Within r2SCAN+SOC, a (001)-oriented surface of Ge1 Ru1 Si1 (P4/nmm) (21.5 Å film) is found to have a near-Fermi-level density of states (DOS, window half-width ≈ 0.2 eV) of 0.324 states/eV per atom.
Within DFT (PBEsol), a (100)-oriented surface of Au-Ag compound Au<sub>8</sub>Ag<sub>3</sub> (C2/m) (4.4 Å film) is found to have a near-Fermi-level density of states (DOS, window half-width ≈ 0.2 eV) of 0.287 states/eV per atom.
Within DFT (PBEsol), the Ca-Au-Zn compound CaAuZn<sub>2</sub> (Cmcm) is found to have a near-Fermi-level density of states (DOS, window half-width ≈ 0.2 eV) of 0.547 states/eV per atom, a G<sub>Hill</sub> of 23.86 GPa, an E<sub>VRH</sub> of 64.51 GPa, a ν (Hill average) of 0.352, a polycrystalline longitudinal sound velocity of 3.600 km/s and a S-wave velocity of the polycrystalline material of 1.720 km/s.
Within DFT (PBEsol), a (101)-oriented surface of Ru-Rh-Ga compound RuRh<sub>2</sub>Ga<sub>3</sub> (P4/mmm) (8.5 Å film) is found to have a near-Fermi-level density of states (DOS, window half-width ≈ 0.2 eV) of 0.515 states/eV per atom.
Within r2SCAN meta-GGA, the (10-10) surface of MnSn (P6/mmm) (7.7 Å film) is found to have a near-Fermi-level density of states (DOS, window half-width ≈ 0.2 eV) of 0.661 states/eV per atom, a DOS spin polarization near E<sub>F</sub> of -31.49 % and a largest on-site spin moment of 3.683 μ_B.
Within HSE06 hybrid DFT, a (100)-oriented surface of calcium platinum aluminum germanide CaPt<sub>2</sub>AlGe (P4/nmm) (6.1 Å film) (remark: doubtful) is found to have a near-Fermi-level density of states (DOS, window half-width ≈ 0.2 eV) of 0.305 states/eV per atom.
A (11-20)-oriented surface of Ba-Ag-Bi compound BaAgBi (P-6m2) (7.3 Å film) was studied in r2SCAN+SOC, where its near-Fermi-level density of states (DOS, window half-width ≈ 0.2 eV) equals 0.243 states/eV per atom.
Within HSE06 hybrid DFT, a (110)-oriented surface of cesium tantalum bromide Cs<sub>2</sub>TaBr<sub>6</sub> (Fm-3m) (3.8 Å film) (remark: doubtful: the cells may be in different spin or electronic states, so their differences needn't come from the stated change) is found to have a near-Fermi-level density of states (DOS, window half-width ≈ 0.2 eV) of 0.610 states/eV per atom.
The (10-10) surface of IrAl2 (P-62m) (18.4 Å film) was studied in HISS, where its near-Fermi-level density of states (DOS, window half-width ≈ 0.2 eV) equals 0.246 states/eV per atom.
A slab model of the (0001) surface of Ca-Mg-Zn compound Ca<sub>2</sub>Mg<sub>4</sub>Zn (about 15 Å thick (on the ordered crystal's own axes), with Ag for the outermost Mg) was studied in HSE06 hybrid DFT (remark: doubtful), where its near-Fermi-level density of states (DOS, window half-width ≈ 0.2 eV) equals 0.488 states/eV per atom.
Within HSE06 hybrid DFT, a (001)-oriented surface of Ba-Ag-Sn compound Ba<sub>3</sub>Ag<sub>2</sub>Sn<sub>2</sub> (C2/m) (7.8 Å film) is found to have a near-Fermi-level density of states (DOS, window half-width ≈ 0.2 eV) of 0.577 states/eV per atom.
The (101) surface of Fe5CoNi4 (P4/m) (8.9 Å film) was studied in r2SCAN+rVV10, where its near-Fermi-level density of states (DOS, window half-width ≈ 0.2 eV) equals 0.706 states/eV per atom, its DOS spin polarization near E<sub>F</sub> equals -59.11 % and its largest on-site spin moment equals 3.215 μ_B.
Within HSE06 hybrid DFT, the (110) surface of HfNbMnCo (F-43m) (8.7 Å film) is found to have a near-Fermi-level density of states (DOS, window half-width ≈ 0.2 eV) of 0.395 states/eV per atom, a DOS spin polarization near E<sub>F</sub> of 2.03 % and a largest on-site spin moment of 4.112 μ_B.
A (010)-oriented surface of titanium chromium nitride Ti<sub>5</sub>CrN<sub>6</sub> (C2/m) (4.4 Å film) was studied in r2SCAN meta-GGA (remark: not the ground state), where its near-Fermi-level density of states (DOS, window half-width ≈ 0.2 eV) equals 0.392 states/eV per atom and its largest on-site spin moment equals 2.173 μ_B.
the La-Ag-Cu compound La<sub>2</sub>AgCu (Pmn2<sub>1</sub>) was studied in BLYP, where its near-Fermi-level density of states (DOS, window half-width ≈ 0.2 eV) equals 0.803 states/eV per atom.
A (010)-oriented surface of Ti-Mo compound TiMo<sub>3</sub> (Cmmm) (4.5 Å film) was studied in DFT (PBEsol) (remark: doubtful), where its near-Fermi-level density of states (DOS, window half-width ≈ 0.2 eV) equals 1.297 states/eV per atom.